{"compound": "Fe5MoTi2B2", "space_group": "P4/mbm, tetragonal", "method": "DFT-r2SCAN", "remark": "metallic, and in good metals electrons carry most of the heat", "K/μ": 1.61, "speed of longitudinal sound waves [km s⁻¹]": 8.08, "shear-wave speed cs [km s⁻¹]": 4.70, "average sound speed v_avg [km s⁻¹]": 5.22, "ΘD [K]": 706, "lower limit of lattice thermal conductivity [W/m·K]": 2.0}
{"compound": "Nb6ZnTe8", "space_group": "P-3, trigonal", "method": "DFT-r2SCAN", "Zn-3d N(EF) per eV per Zn atom": 0.00, "Nb-4d N(EF) per eV per Nb atom": 0.77, "Te-5s N(EF) per eV per Te atom": 0.007, "Te-5p N(EF) per eV per Te atom": 0.20}
{"compound": "Hf6AlBi2", "space_group": "P-62m", "method": "DFT-r2SCAN", "mean ε2 over 800–2500 nm (interband only, no Drude term)": 31}
{"compound": "Ga3Co2Mg", "space_group": "Cmcm, orthorhombic", "method": "DFT-r2SCAN", "average Bader charge of Mg [e]": 1.51, "average Bader charge of Co [e]": -0.83, "average Bader charge of Ga [e]": 0.05}
{"compound": "NaCu2AsSe4", "space_group": "I-42m", "method": "DFT-r2SCAN", "me* in the ab plane [m0]": 0.18, "electron effective mass along c [m0]": 0.12}
{"compound": "AlZr6Hf", "space_group": "P4/mmm, tetragonal", "method": "DFT-r2SCAN", "imaginary part of the interband dielectric function at 0.5 eV": 97, "imaginary part of the interband dielectric function at 0.75 eV": 72, "imaginary part of the interband dielectric function at 1 eV": 50, "imaginary part of the interband dielectric function at 1.25 eV": 35, "imaginary part of the interband dielectric function at 1.5 eV": 32, "imaginary part of the interband dielectric function at 2 eV": 23}
{"compound": "Zn3Ta4Sc2C3", "space_group": "C2/c, monoclinic", "method": "DFT-r2SCAN", "average Bader charge of Sc [e]": 1.62, "average Bader charge of Ta [e]": 1.28, "average Bader charge of Zn [e]": -0.76, "average Bader charge of C [e]": -2.03}
{"compound": "Zr2PdCu3Al2", "space_group": "P3m1", "method": "DFT-r2SCAN", "reflectance at 450 nm [%]": 47, "reflectance at 550 nm [%]": 49, "reflectance at 633 nm [%]": 49, "reflectance at 650 nm [%]": 48}
{"compound": "PuTb3Cs3S8", "space_group": "R-3m, rhombohedral", "method": "r2SCAN+rVV10", "me* [m0]": 10.00}
{"compound": "Al2ScLa3O9", "space_group": "P-3m1, trigonal", "method": "DFT-r2SCAN", "n(La 5d) per atom summed over filled states": 1.1, "centre of gravity of the occupied La 5d states with respect to the top of the valence band [eV]": -2.55, "n(La 4f) per atom summed over filled states": 0.2, "centre of gravity of the occupied La 4f states with respect to the top of the valence band [eV]": -1.55, "n(Sc 3d) per atom summed over filled states": 1.3, "centre of gravity of the occupied Sc 3d states with respect to the top of the valence band [eV]": -2.77}
{"compound": "TaCoTe3", "space_group": "P2_1/m, monoclinic", "method": "r2SCAN+rVV10", "density of electronic states at εF [per eV per atom]": 0.35}
{"compound": "Ag5Sb", "space_group": "C2/m, monoclinic", "method": "DFT-r2SCAN", "avg. Bader vol. (Ag) [Å^3]": 17.9, "avg. Bader vol. (Sb) [Å^3]": 22.5}
{"compound": "epsilon-tricopper antimonide", "method": "DFT-r2SCAN", "mean atomic volume [A^3/atom]": 14.6}
{"compound": "Y4SbTeSe2", "space_group": "P2/m, monoclinic", "method": "r2SCAN+rVV10", "reflectance at 450 nm [%]": 25, "reflectance at 550 nm [%]": 24, "reflectance at 633 nm [%]": 28, "reflectance at 650 nm [%]": 30}
{"compound": "Cs3GaTe3", "space_group": "C2/m", "method": "DFT-HSE06", "theoretical electronic band gap [eV]": 2.42}
{"compound": "Ti3NbAl3", "space_group": "P63/m", "method": "DFT-r2SCAN", "magnitude of CQ(Nb) [MHz]": 41.7, "highest ν_NQR(Nb) [MHz]": 6.95, "EFG tensor eigenvalue Vzz for Al [×10²¹ V/m²]": 1.15, "asymmetry parameter of the electric field gradient at Al": 0.57, "magnitude of CQ(Al) [MHz]": 4.07, "highest ν_NQR(Al) [MHz]": 1.16}
{"compound": "La2Pd2Te", "space_group": "P4/mbm", "method": "r2SCAN+rVV10", "formation enthalpy [eV per atom]": -1.15}
{"compound": "NaGeCO7P", "space_group": "P2_1/m, monoclinic", "method": "DFT-r2SCAN", "hole effective mass at 8° from the normal to the ab plane [m0]": 22, "mh* along b [m0]": 24}
{"compound": "CoRhCuGe", "space_group": "F-43m", "method": "DFT-r2SCAN", "n(Co 3d) per atom summed over filled states": 7.9, "normalized first moment of the occupied Co 3d projected density of states about EF [eV]": -2.33, "n(Rh 4d) per atom summed over filled states": 8.5, "normalized first moment of the occupied Rh 4d projected density of states about EF [eV]": -3.14, "n(Cu 3d) per atom summed over filled states": 9.7, "normalized first moment of the occupied Cu 3d projected density of states about EF [eV]": -3.08}
{"compound": "GaZn4Sc5", "space_group": "P4/mmm, tetragonal", "method": "DFT-r2SCAN", "minimum Sc–Zn interatomic distance [Å]": 2.87, "minimum Sc–Ga interatomic distance [Å]": 2.90}
{"compound": "Ba6Ga2NF", "space_group": "Fm-3m", "method": "r2SCAN+rVV10", "reflectance at 450 nm [%]": 35, "reflectance at 550 nm [%]": 38, "reflectance at 633 nm [%]": 39, "reflectance at 650 nm [%]": 40}
{"compound": "Y8Te4SeS3", "space_group": "R-3m", "method": "DFT-HSE06", "theoretical band gap including spin-orbit coupling [eV]": 0.00}
{"compound": "Ga2MgH2F6", "space_group": "P-3m1, trigonal", "method": "r2SCAN+rVV10", "me* in the ab plane [m0]": 0.79, "electron effective mass along c [m0]": 0.59}
{"compound": "C3H6N2O4", "space_group": "P2_1/c, monoclinic", "method": "r2SCAN+rVV10 shifted to the HSE06 gap", "long-wavelength refractive index": 1.63, "optical dielectric constant": 2.64, "n at 589 nm": 1.65, "birefringence in the long-wavelength limit": 0.257, "589 nm birefringence": 0.275, "Vd": 43}